## Ta<sub>2</sub>PdS<sub>6</sub> (tantalum palladium sulfide) (space group C2/m, no. 12)
PET-MAD-S 1.6 (machine-learned potential) results
remark: doubtful: it includes the strain energy of another functional's geometry
formation energy: -1.00 eV per atom

## intermetallic CoPt<sub>2</sub>Ni (space group Pmmm, no. 47)
DFT-PBE results
remark: doubtful: it includes the strain energy of another functional's geometry
formation energy: -0.08 eV per atom

## Al4P3N, sheet
SevenNet-0 (machine-learned potential) results
formation energy: -0.28 eV per atom

## ZrTiSnSe<sub>6</sub> (zirconium titanium tin selenide) (space group Cm, no. 8)
PBE+D3(BJ) results
formation energy: -0.90 eV per atom

## rock-salt PbSe (space group Fm-3m)
DFT-PBEsol results
formation energy: -0.54 eV per atom
measured: formation enthalpy -102.9 kJ/mol, or -0.5332 eV/atom (298 K)

## Zn2PBr (space group R3m), sheet, 1 layer
PBE+D3(BJ) results
formation energy: -0.35 eV per atom

## Cd<sub>4</sub>Hg<sub>4</sub>Se<sub>4</sub>Te<sub>3</sub>S (space group Imm2, no. 44)
DFT-PBE results
formation energy: -0.35 eV per atom

## intermetallic BaCaLi<sub>2</sub>Zn<sub>2</sub> (space group Amm2, no. 38)
DFT-PBE results
formation energy: -0.10 eV per atom